Calculated properties

Compound, Space group, System, Theory, Remark, Result
Sc5IrPt4, P4/mmm, "neutral Sc vacancy (site 2 of 3), 40-atom cell, from the pure elements", GGA-PBEsol, doubtful, E_f 2.89 eV
Ba2LaRuO6, P-1, "Br substituting for O (site 3 of 3), 1 in 18", HSE, not the ground state, calculated gap between the highest occupied and lowest unoccupied levels 1.330 eV; total spin magnetic moment of the cell 8 μB; maximum site-projected spin moment 1.878 μB
NaSc2BiO6, R3, -, optPBE-vdW, -, calculated maximum gap around the Fermi energy 2.442 eV; calculated gap between the highest occupied and lowest unoccupied levels 1.907 eV
Sn3BiTe4, R-3m, -, r²SCAN, -, average DOS within approximately ±0.2 eV of the Fermi level 0.545 states/eV per atom
Ba2RuZnN, "P4/mmm, #123", "oxygen-on-nitrogen substitution, 1 in every 6 substituted", HISS, -, average DOS within approximately ±0.4 eV of the Fermi level 0.452 states/eV per atom
TaW2MoSe8, "P-6m2, #187", "neutral molybdenum antisite on the selenium site (site 2 of 4), 36-atom supercell, referenced to the pure elements", r²SCAN, doubtful: it includes the strain energy of another functional's geometry, E_f 5.06 eV
AcScO3, "Imma, #74", "zirconium-on-actinium substitution, 1 in every 8 substituted", r²SCAN, -, total spin magnetic moment of the cell 1 μB
Zr3Ti3Ge2P, "P-62m, #189", -, r²SCAN, -, calculated bandgap 0.00 eV
Hf5Co4Zn, P4/mmm, -, HSE, doubtful: it includes the strain energy of another functional's geometry, enthalpy of formation -0.44 eV atom⁻¹
InGa7N7As, "Pm, #6", "neutral nitrogen vacancy defect (site 6 of 7), 32-atom supercell", r²SCAN+SOC, -, average DOS within approximately ±0.4 eV of the Fermi level 0.082 states/eV per atom
In2Al3PAs4, "I-4m2, #119", -, r²SCAN, -, unit-cell parameter a 4.100 angstrom; c-axis length 29.06 angstrom
Mg6Pd5Sn, Immm, "(001) surface, 13.3 Å film", r²SCAN, -, avg. NN distance r_NN 2.717 angstrom; film thickness (nucleus to nucleus) 11.62 angstrom; min. internuclear distance 2.628 angstrom
Bi5SbS3Te6, -, "neutral S vacancy (site 1 of 3) in a sheet, 30-atom cell", HSE, "doubtful: the cells may differ in a second way, such as a distortion that only some of them made, so their differences needn't come from the stated change", IP 5.20 eV
Ti4Cu3PtAl8, "I4/mmm, #139", -, GGA-PBEsol, -, excess enthalpy over a mechanical mixture of P4/mmm TiCuAl2 and P4/mmm TiPtAl2 -14.25 meV per atom
RhPdZnAl, "P4mm, #99", "silver-on-rhodium substitution, 1 in every 8 substituted", r²SCAN, -, "doped-site bond distance d_avg, averaged over the 14 nearest neighbours 2.803 angstrom; relative change in mean atomic volume 1.144 %"
Cs2KCrBr6, Fm-3m, "neutral Br vacancy, 30-atom cell, from the pure elements", HSE, doubtful: it includes the strain energy of another functional's geometry, E_f 1.51 eV
ScZr4In, C2/m, "Nb substituting for Sc, 1 in 6", HSE, -, average DOS within approximately ±0.4 eV of the Fermi level 0.755 states/eV per atom
RuB2, Pmmn, "W substituting for Ru, 1 in 8", PET-OMat-S (machine-learned potential), -, substitution energy E_sub 0.08 eV
AuSbTe, "C2/c, #15", "(110) surface plane, 12.6 Å thick layer", PET-OMAD-S (machine-learned potential), -, surface energy 0.29 J/m²
TaWMo2N4, "C2, #5", "neutral tungsten antisite on the molybdenum site (site 2 of 2), 24-atom supercell, referenced to the pure elements", HSE, doubtful: it includes the strain energy of another functional's geometry, E_f 0.42 eV
Ta2NbRu, "Fm-3m, #225", "(110) surface plane, 11.3 Å thick layer", HISS+SOC, -, work function Φ 4.66 eV
MgHgSi2P4, "I-4, #82", -, DD-r²SCANH, -, calculated maximum gap around the Fermi energy 2.284 eV; calculated gap between the highest occupied and lowest unoccupied levels 2.284 eV
B20 PtAl, P213, "Zn substituting for Pt, 1 in 16", LDA, doubtful: it includes the strain energy of another functional's geometry, substitution energy E_sub 1.71 eV
TiAgIn, C2/m, -, PBEsol+SOC, -, net magnetization 0.19 μ_B/atom